Simulation summary

DFT-r2SCAN run on rhombohedral KReBr₆ in R3̄, no. 148, manganese dopant on a rhenium site, 1 in 4 (remark: doubtful) finished: total spin magnetic moment of the cell = 8.002 μ_B, maximum spin magnetic moment on a single atom = 3.281 μ_B
r2SCAN0 run on monoclinic In₃Al₃N₅P in Cm, no. 8, germanium dopant on an aluminum site (site 2 of 3), 1 in 9 (remark: doubtful: the k-mesh, or the interpolation on it, may be too coarse) finished: total spin magnetic moment of the cell = 0.000 μ_B, maximum spin magnetic moment on a single atom = 0.000 μ_B
TM run on cubic Sc2O3 in Ia-3, Br substituting for O, 1 in 24 finished: total spin magnetic moment of the cell = 0.999 μ_B, maximum spin magnetic moment on a single atom = 0.222 μ_B
DFT-r2SCAN run on high-pressure clinoenstatite (MgSiO₃) in C2/c, no. 15, antimony dopant on a silicon site, 12.5% Sb finished: total spin magnetic moment of the cell = 1 μ_B, maximum spin magnetic moment on a single atom = 0.220 μ_B
DFT-r2SCAN run on ilmenite NiTiO3 in R-3, Mg substituting for Ti, 1 in 8 finished: total spin magnetic moment of the cell = 14 μ_B, maximum spin magnetic moment on a single atom = 1.632 μ_B
AK13 run on rocksalt SnSe, cobalt dopant on a tin site, 6.25% Co (remark: doubtful: the moment doesn't fit the electron count, so bands are partly filled on this k-mesh) finished: total spin magnetic moment of the cell = 2.477 μ_B, maximum spin magnetic moment on a single atom = 2.056 μ_B
TASK run on tetragonal Li₄UO₅ in I4/m, no. 87, hydrogen dopant on an oxygen site (next to 5 Li and 1 U), 1 in 20 finished: total spin magnetic moment of the cell = 1 μ_B, maximum spin magnetic moment on a single atom = 0.718 μ_B
r2SCAN+rVV10 run on stannite Cu2ZnGeS4 in I-42m, Ti substituting for Cu, 1 in 10 (remark: doubtful: the moment doesn't fit the electron count, so bands are partly filled on this k-mesh) finished: total spin magnetic moment of the cell = 1.963 μ_B, maximum spin magnetic moment on a single atom = 1.254 μ_B
DFT-PBEsol run on triclinic GaAlS₃ in P1, no. 1, neutral aluminum vacancy defect (4-fold site), 30-atom cell (remark: doubtful: it relaxed to a cell whose proportions differ from the given one's by over 8%) finished: total spin magnetic moment of the cell = 1 μ_B, maximum spin magnetic moment on a single atom = 0.244 μ_B
SOGGA11 run on trigonal ordered ZnS₀.₁₂₅Se₀.₈₇₅ in P3m1, no. 156, neutral zinc vacancy defect (site 3 of 8), 48-atom cell (remark: doubtful: the moment doesn't fit the electron count, so bands are partly filled on this k-mesh) finished: total spin magnetic moment of the cell = 0.606 μ_B, maximum spin magnetic moment on a single atom = 0.068 μ_B
AM05 run on orthorhombic K₂AuP in Cmcm, no. 63, selenium dopant on a phosphorus site, 1 in 8 (remark: doubtful) finished: total spin magnetic moment of the cell = 0.212 μ_B, maximum spin magnetic moment on a single atom = 0.027 μ_B
PBEsol+D3(BJ) run on CdInGaO4 in Cm, Cu substituting for Cd, 1 in 4 finished: total spin magnetic moment of the cell = 1.059 μ_B, maximum spin magnetic moment on a single atom = 0.603 μ_B